Computed values

Ir8Cu(110) surface (I4/mmm), 22.9 Å slab; hybrid DFT (HSE06); density of states N(E) averaged over approximately EF ± 0.2 eV 0.811 states/eV per atom
YAlSi(10-10) surface (P-62m), 18.1 Å slab; r2SCAN+SOC; density of states N(E) averaged over approximately EF ± 0.2 eV 0.459 states/eV per atom
Y2SiSe (R-3m); DFT (PBEsol); density of states N(E) averaged over approximately EF ± 0.2 eV 0.266 states/eV per atom; average electron speed at the Fermi level 4.555 10⁵ m/s
AgSnMnTe3, slab cut parallel to the (001) plane, approximately 9 Å thick, indexed in the unit cell of the ordered structure; WC; density of states N(E) averaged over approximately EF ± 0.2 eV 0.234 states/eV per atom; spin polarization near EF 88.41 %; highest spin moment of any atom 3.762 Bohr magnetons
PdTa2Te6 (C2/m), sheet, 2 layers; rev-vdW-DF2; density of states N(E) averaged over approximately EF ± 0.2 eV 0.281 states/eV per atom
Y5Bi4S(110) surface (I4/m), 6.8 Å slab; DFT (r2SCAN); density of states N(E) averaged over approximately EF ± 0.2 eV 0.427 states/eV per atom
TiRu2Si, slab cut parallel to the (110) plane, ≈15 Å thick, Si → Ge substitution at the outermost Si sites; DFT (PBEsol); density of states N(E) averaged over approximately EF ± 0.2 eV 0.322 states/eV per atom
Ni3CuSn3 (Cm), (010) surface, 4.0 Å film; DFT (PBEsol); density of states N(E) averaged over approximately EF ± 0.2 eV 0.944 states/eV per atom
BaPdGe3, slab cut parallel to the (100) plane, around 9 Å in thickness; DFT (PBEsol) (remark: doubtful); density of states N(E) averaged over approximately EF ± 0.2 eV 0.406 states/eV per atom
CaMg5Cu2(100) surface (Immm), 10.2 Å slab; hybrid DFT (HSE06) (remark: doubtful); density of states N(E) averaged over approximately EF ± 0.2 eV 0.535 states/eV per atom
Au2Cu(001) surface (I4/mmm), 11.0 Å slab; AM05; density of states N(E) averaged over approximately EF ± 0.2 eV 0.257 states/eV per atom
IrRh4 (I4/m); r2SCAN+D3(BJ)-ATM; density of states N(E) averaged over approximately EF ± 0.2 eV 1.194 states/eV per atom